DFT results

crystal	functional	result
junction between β-Al0.5In0.25Ga1.25O3 and β-Ga1.75Al0.25O3 on β-Ga2O3(010)	a dielectric-dependent hybrid+SOC	conduction band lineup (β-Ga1.75Al0.25O3 measured from β-Al0.5In0.25Ga1.25O3) -0.001 eV; calculated band gap Eg of β-Al0.5In0.25Ga1.25O3 5.172 eV; calculated band gap Eg of β-Ga1.75Al0.25O3 5.240 eV
junction between ZnTe0.4375S0.5625 and Hg0.5625Zn0.4375S0.8125Se0.1875 on GaAs(001)	HSE06+SOC	conduction band lineup (Hg0.5625Zn0.4375S0.8125Se0.1875 measured from ZnTe0.4375S0.5625) -1.476 eV; valence band lineup (ZnTe0.4375S0.5625 measured from Hg0.5625Zn0.4375S0.8125Se0.1875) 0.513 eV; calculated band gap Eg of ZnTe0.4375S0.5625 2.200 eV; calculated band gap Eg of Hg0.5625Zn0.4375S0.8125Se0.1875 1.236 eV
junction between Ga0.125In0.875As and In0.1875Al0.8125As0.75Sb0.25 on In0.8125Al0.1875As(001)	HSE06+SOC	conduction band lineup (In0.1875Al0.8125As0.75Sb0.25 measured from Ga0.125In0.875As) 1.059 eV; valence band lineup (Ga0.125In0.875As measured from In0.1875Al0.8125As0.75Sb0.25) 0.064 eV; calculated band gap Eg of Ga0.125In0.875As 0.349 eV; calculated band gap Eg of In0.1875Al0.8125As0.75Sb0.25 1.472 eV
In0.8125Al0.1875As0.5Sb0.5/In0.4375Al0.5625As0.125Sb0.875 on In0.125Al0.875Sb(110)	HSE06+SOC	conduction band lineup (In0.4375Al0.5625As0.125Sb0.875 measured from In0.8125Al0.1875As0.5Sb0.5) 0.745 eV; valence band lineup (In0.8125Al0.1875As0.5Sb0.5 measured from In0.4375Al0.5625As0.125Sb0.875) -0.081 eV; calculated band gap Eg of In0.8125Al0.1875As0.5Sb0.5 0.427 eV; calculated band gap Eg of In0.4375Al0.5625As0.125Sb0.875 1.090 eV